compound; symmetry; case; theory; formation energy [eV]
Ti2Ge2N; P63/mmc; neutral Ge vacancy, Ge-rich; GGA-PBEsol; 0.9
ZnSc2Se4; Pnma, No. 62; neutral Se monovacancy, Se-rich; r²SCAN; 3.6
K4ZnSe3; P21/m; neutral Zn vacancy, Zn-rich; r²SCAN+rVV10; 2.5
K2BiTeS; P-1, No. 2; neutral Bi monovacancy, Bi-rich; r²SCAN+rVV10; 1.4
TiGe2O6; Pnnm, No. 58; neutral O monovacancy, O-rich; r²SCAN; 4.5
Zr2O(AsO4)2; C2/m, No. 12; neutral O monovacancy, O-rich; r²SCAN; 2.3
Zr4AlC2; Cmcm; neutral Al vacancy, Al-rich; r²SCAN; 2.2
Mg3In2Te4; P-3m1, No. 164; neutral Te monovacancy, Te-rich; r²SCAN+rVV10; 3.0
Mg9In14GeS32; R3m, No. 160; neutral In monovacancy, In-rich; r²SCAN; 4.6
FeCo3Ga4; Im-3m, No. 229; neutral Fe monovacancy, Fe-rich; r²SCAN; 0.4
Be3BN3; P63/mmc, No. 194; neutral B monovacancy, B-rich; r²SCAN; 6.1
Ca2Be2As2S; R-3m, No. 166; neutral S monovacancy, S-rich; r²SCAN+rVV10; 5.3
Mg2CoNiIr2; Cmcm; neutral Mg vacancy, Mg-rich; r²SCAN; 2.8
Ba3AuO4; Pmma, No. 51; neutral O monovacancy, O-rich; r²SCAN+rVV10; 2.3
La2Zr2O7 pyrochlore; -; neutral O monovacancy, O-rich; r²SCAN; 6.6
Ca3Sc8ThO16; P21, No. 4; neutral O monovacancy, O-rich; r²SCAN; 6.7
γ-Co2SiO4; -; neutral O monovacancy, O-rich; r²SCAN+U; 5.8
NaSr3SiS3; Pban, No. 50; neutral S monovacancy, S-rich; r²SCAN; 5.0
Cd3Zn4Al4Se12; P1, No. 1; neutral Cd monovacancy, Cd-rich; r²SCANh; 0.6
Li2Al2W3TeO16; P2, No. 3; neutral O monovacancy, O-rich; r²SCAN; 2.1
Pt2In3; P-3m1; neutral Pt vacancy, Pt-rich; r²SCAN; 0.2
In2WO6; P321, No. 150; neutral O monovacancy, O-rich; r²SCANh; 4.4
ZnBe2Te3; Cc, No. 9; neutral Te monovacancy, Te-rich; HSE; 3.5
CdSnS2; Pnma, No. 62; neutral Cd monovacancy, Cd-rich; r²SCAN; 3.0